Computed values

WS2 containing 10^18 Ta atoms/cm³, grown at 650 °C and anion richness 0.3 (0 = anion-poor, 1 = anion-rich); r²SCAN; log10 of the hole concentration in cm⁻³: 17.55; supersaturation expressed as a chemical potential difference: -0.996 eV